Simulation summary

A hydrogen–hydrogen defect pair ($\mathrm{H_{i}}$–$\mathrm{H_{i}}$) in monoclinic ZrO$_{2}$ (in its lowest form at each charge) was studied in DFT-HSE06 (remark: the pair may not be bound; not checked against measurements), where its lowest principal value of the elastic dipole (positive if it expands the crystal) (charge +2, Fermi level at the valence band top) equals -2.6 eV, its middle principal value of the elastic dipole (positive if it expands the crystal) (charge +2, Fermi level at the valence band top) equals 3.9 eV and its highest principal value of the elastic dipole (positive if it expands the crystal) (charge +2, Fermi level at the valence band top) equals 11.6 eV.
Within DD-r2SCAN, a boron–hydrogen defect pair ($\mathrm{B_{In}}$–$\mathrm{H_{i}}$) in InP (in its lowest form at each charge) is found to have a lowest principal value of the elastic dipole (positive if it expands the crystal) (charge +1, Fermi level at the valence band top) of -10.6 eV, a middle principal value of the elastic dipole (positive if it expands the crystal) (charge +1, Fermi level at the valence band top) of -10.6 eV and a highest principal value of the elastic dipole (positive if it expands the crystal) (charge +1, Fermi level at the valence band top) of 0.2 eV.
Y on Hf's site in HfSiO4 (I41/amd) (in its lowest form at each charge) was studied in HSEsol (remark: the supercell may bias an open shell's anisotropy; not checked against measurements), where its lowest principal value of the elastic dipole (positive if it expands the crystal) (charge 0) equals 12.0 eV, its middle principal value of the elastic dipole (positive if it expands the crystal) (charge 0) equals 14.7 eV and its highest principal value of the elastic dipole (positive if it expands the crystal) (charge 0) equals 17.4 eV.
A vacancy of O next to a vacancy of O in theta-Al2O3 (C2/m) (in its lowest form at each charge) was studied in DFT-HSE06 (remark: not checked against measurements), where its lowest principal value of the elastic dipole (positive if it expands the crystal) (charge +2, Fermi level at the valence band top) equals -2.2 eV, its middle principal value of the elastic dipole (positive if it expands the crystal) (charge +2, Fermi level at the valence band top) equals 1.5 eV and its highest principal value of the elastic dipole (positive if it expands the crystal) (charge +2, Fermi level at the valence band top) equals 7.6 eV.
Within DD-r2SCAN, a silicon–nitrogen defect pair ($\mathrm{Si_{Hf}}$–$\mathrm{N_{i}}$) in monoclinic HfO$_{2}$ (P2$_{1}$/c) (in its lowest form at each charge) (remark: not checked against measurements) is found to have a lowest principal value of the elastic dipole (positive if it expands the crystal) (charge -1, Fermi level at the valence band top) of 1.5 eV, a middle principal value of the elastic dipole (positive if it expands the crystal) (charge -1, Fermi level at the valence band top) of 12.6 eV and a highest principal value of the elastic dipole (positive if it expands the crystal) (charge -1, Fermi level at the valence band top) of 22.9 eV.
Within DD-r2SCAN, indium-site sodium ($\mathrm{Na_{In}}$) in bixbyite In$_{2}$O$_{3}$ (Ia$\bar{3}$) (in its lowest form at each charge) (remark: not checked against measurements) is found to have a lowest principal value of the elastic dipole (positive if it expands the crystal) (charge -2, Fermi level at the valence band top) of 5.6 eV, a middle principal value of the elastic dipole (positive if it expands the crystal) (charge -2, Fermi level at the valence band top) of 5.6 eV and a highest principal value of the elastic dipole (positive if it expands the crystal) (charge -2, Fermi level at the valence band top) of 7.4 eV.
Within DD-r2SCAN, lanthanum-site manganese ($\mathrm{Mn_{La}}$) in hexagonal La$_{2}$O$_{3}$ (P$\bar{3}$m1) (in its lowest form at each charge) (remark: the supercell may bias an open shell's anisotropy; not checked against measurements) is found to have a lowest principal value of the elastic dipole (positive if it expands the crystal) (charge -1, Fermi level at the valence band top) of -4.4 eV, a middle principal value of the elastic dipole (positive if it expands the crystal) (charge -1, Fermi level at the valence band top) of -4.4 eV and a highest principal value of the elastic dipole (positive if it expands the crystal) (charge -1, Fermi level at the valence band top) of -0.5 eV.
Within DFT-r2SCAN, interstitial Zr in diamond cubic Si (Fd-3m) (in its lowest form at each charge) (remark: the spin is unsure) is found to have a lowest principal value of the elastic dipole (positive if it expands the crystal) (charge 0) of 7.8 eV, a middle principal value of the elastic dipole (positive if it expands the crystal) (charge 0) of 8.4 eV and a highest principal value of the elastic dipole (positive if it expands the crystal) (charge 0) of 8.4 eV.